We ran r2SCAN, for the best-conducting or the mean polarisation on BaCu2Sb2 (P4/nmm) and found that its energy of the lowest plasmon for the best-conducting or the mean polarisation is 12.37 eV.